According to r2SCAN meta-GGA, Sc diffusing by the vacancy mechanism in AlTi2N (#194) (substituting for Al, as a complex with a vacant Al site) has a magnetic moment of Sc (at the transition state) of 0 μB, a relaxation volume (at the transition state) of 8.7 Å³, a shortest Sc-Ti distance (at the transition state) of 2.80 Å and a shortest Sc-Al distance (at the transition state) of 2.94 Å.